Simulation summary

Calculations on BaBSe3 (P1) with r2SCAN yield an average electron effective mass of 0.99 m_e.
Calculations on C1 N1 Nb2 (#36) with PBEsol yield an electron-phonon coupling strength λ of 0.386 and an electron mean free path at 300 K of 6.209 nm.
With rVV10, we obtain for magnesium telluride (#166) (+2% uniaxial strain along [11-20], other dimensions held) a calculated Eg of 1.67 eV. Measurements on unstrained MgTe (phase not stated) find a band gap of 3.5 eV (approximate).
With HSE06, we obtain for Pd2LiSn (Fm-3m) a calculated Eg of 0.00 eV.